Computed values

Calculations on a Pd dopant on a Ga site in GaN (neutral charge state, spin moment 3 μ_B, defect density 1×10²⁰ cm⁻³, orientationally averaged) with HSE06 (partly with r²SCAN force constants) + T-matrix and Boltzmann transport (remark: the same calculation in r2SCAN missed its lab check; leaves out scattering by the defect's spin or reorientation) yield a κ_L reduction at 300 K of 46 % and a defect-induced thermal resistivity at 300 K of 3.5 m K/kW. Calculations on a Nb dopant on a Ga site in β-Ga2O3 (octahedral Ga site, charge state +1, 1 unpaired electron, no phonon–free-carrier scattering, 1×10²⁰ cm⁻³, direction-averaged) with r²SCAN + T-matrix and Boltzmann transport (remark: this method missed its lab check on dopants that give free carriers; the defect's scattering is probably a little low; leaves out scattering by the defect's spin or reorientation; probably a little high, from the phonon mesh) yield a κ_L reduction at 300 K of 9.2 % and a defect-induced thermal resistivity at 300 K of 5.4 m K/kW. Calculations on interstitial As in zinc-blende BP (defect charge +1, concentration 1e20 cm⁻³, carrier-phonon scattering not included) with r²SCAN + T-matrix and Boltzmann transport (remark: this method missed its lab check on dopants that give free carriers) yield a κ_L reduction at 300 K of 77 % and a defect-induced thermal resistivity at 300 K of 6.9 m K/kW. With r²SCAN + T-matrix and Boltzmann transport, we obtain for the Sb vacancy in GaSb (defect charge +3, concentration 1e20 cm⁻³, carrier-phonon scattering not included) (remark: this method missed its lab check on dopants that give free carriers; the defect's scattering is probably a little low; a lower structure may have been missed; this charge state may not be the stable one) a κ_L reduction at 300 K of 74 % and a defect-induced thermal resistivity at 300 K of 79 m K/kW. Calculations on a Ni dopant on an Al site in AlN (charge state -1, 2 unpaired electrons, free-carrier scattering neglected, defect concentration 1 × 10²⁰ cm⁻³, directionally averaged) with r²SCAN + T-matrix and Boltzmann transport (remark: this method missed its lab check on dopants that give free carriers; the defect's scattering is probably a little low; leaves out scattering by the defect's spin or reorientation) yield a κ_L reduction at 300 K of 61 % and a defect-induced thermal resistivity at 300 K of 4.6 m K/kW. Calculations on Sr on In's site in zinc-blende InP (F-43m) (charge -1, no free-carrier scattering, 1e20 defects/cm³) with HSE06 (partly with r²SCAN force constants) + T-matrix and Boltzmann transport (remark: the same calculation in r2SCAN missed its lab check on dopants that give free carriers; the defect's scattering is probably a little low) yield a κ_L reduction at 300 K of 67 % and a defect-induced thermal resistivity at 300 K of 28 m K/kW. With PBEsol (partly with r²SCAN force constants) + T-matrix and Boltzmann transport, we obtain for Ga on Zn's site in zinc-blende ZnSe (F-43m) (charge +1, no free-carrier scattering, 1e20 defects/cm³) (remark: the same calculation in r2SCAN missed its lab check on dopants that give free carriers; the defect's scattering is probably a little low) a κ_L reduction at 300 K of 5.0 % and a defect-induced thermal resistivity at 300 K of 2.9 m K/kW. With r²SCAN + T-matrix and Boltzmann transport, we obtain for interstitial H in rutile GeO2 (P4_2/mnm) (charge state +1, free-carrier scattering neglected, defect concentration 1 × 10²⁰ cm⁻³, directionally averaged) (remark: this method missed its lab check on dopants that give free carriers; the defect's scattering is probably a little low) a κ_L reduction at 300 K of 8.3 % and a defect-induced thermal resistivity at 300 K of 1.7 m K/kW.